Compound, Space group, System, Method, Remark, Result
ordered Mg₀.₅Zn₀.₅Se, P-4m2, "antimony incorporated on the selenium sublattice (Sb_Se), alloy with ordered site occupancies", G₀W₀@r2SCAN + r2SCAN+rVV10 relaxation energies, a charge may not be stable; an unsure finite-size correction; the host's gap may be too narrow; not converged with the cell's size; not checked against measurements, transition level above valence band (+3/+2) 0.61 eV
4H-SiC, -, "pair made of a vacancy on the silicon sublattice and fluorine at an interstitial site (V_Si–Fᵢ), k configuration on the Si sublattice, M(q = -2) = 1 μ_B, M(q = -3) = 0 μ_B", r2SCAN, this method missed its lab check, transition level above valence band (-2/-3) 2.59 eV; transition level below conduction band (-2/-3) 0.02 eV
an extra Co atom in hydrogenated amorphous silicon carbonitride (SiCN:H) with 21% H, -, mean over cells' lowest sites, PBEsol on r2SCAN geometries, not checked against measurements; the glass is a bond-switching model; the guest binds to a flaw of the glass in some cells; this method may prefer other sites; inside a band, transition level above valence band (+3/+2) -0.50 eV; transition level above valence band (+2/+1) -0.21 eV
baddeleyite-type HfO₂, -, "bromine incorporated on the oxygen sublattice (Br_O), Wyckoff position 4e, coordinated by 3 Hf and 1 O at an average distance of 2.19 Å", HSE06, the host's gap may be too narrow; this method missed its lab check, transition level above valence band (+3/+1) 0.91 eV; transition level below conduction band (+3/+1) 4.81 eV